Calculated properties

We ran the Bethe-Salpeter equation (on r2SCAN's bands, from HSE06's gap) on Sr3Sc2Ge3O12 garnet (gap: HSE06) and found that its first optically allowed excitonic transition energy (using the HSE06 bandgap) is 4.74 eV.
When MgGaAlS4 (I-4) (gap: HSE06) is calculated with the Bethe-Salpeter equation (on r2SCAN's bands, from HSE06's gap), the first optically allowed excitonic transition energy (using the HSE06 bandgap) is 3.90 eV.
When Br3 Rb1 Zn1 (Cmc2_1) (gap: HSE06) is calculated with the Bethe-Salpeter equation (on r2SCAN's bands, from HSE06's gap), the first optically allowed excitonic transition energy (using the HSE06 bandgap) is 4.19 eV.